At the transition-state theory on ωB97M-V//r2SCAN+rVV10 level, H2 adsorbed on a full inhibitor layer of HCOOH (bound by HCOOH + OH* → CHO2* + H2O; 4.5 per nm²) on amorphous Al2O3 with 7.2 OH per nm² (1.11 nm² cell) (remark: r2SCAN+rVV10 missed its lab check on layers' densities and losses; one patch of a glass that a learned potential made; the slab has a lower form) shows a log10 of the first-order rate constant for molecular desorption in s⁻¹ at 150 °C of 12.8, a log10 of the first-order rate constant for molecular desorption in s⁻¹ at 250 °C of 12.8, a log10 of the first-order rate constant for molecular desorption in s⁻¹ at 350 °C of 12.8 and a log10 of the first-order rate constant for molecular desorption in s⁻¹ at 450 °C of 12.8.
According to transition-state theory on rev-vdW-DF2//r2SCAN+rVV10, HfCl4 adsorbed on a full inhibitor layer of hexanethiol (bound by HexSH → C6H13S* + ½ H2; 6.1 per nm²), less one molecule per cell, on bare tungsten(110) (1.48 nm² cell) (remark: not checked against measurements; the reference layer relaxed to a lower form; with estimated vibrations) has a log10 of the first-order rate constant for molecular desorption in s⁻¹ at 150 °C of 12.6.